DFT results

HSE06 on r2SCAN geometries predicts that a Zn atom (neighbours O at 1.89, 1.93, 2.09 and 2.23 Å; nearest metal Zn at 2.91 Å; 2.14 Å from the defect) at an O vacancy (charge +2; the missing O was bonded to 1 In, 1 Ga and 2 Zn; nearest metals Zn at 2.1 Å, Zn at 2.2 Å, Ga at 2.2 Å, In at 2.3 Å and Ga at 2.9 Å) in a-InGaZnO4 (cooling rate 3 K/ps) (remark: such values missed their lab check; a learned potential made the glass) has a C_Q(⁶⁷Zn) of -31.5 MHz and an electric-field-gradient (EFG) asymmetry η of 0.59.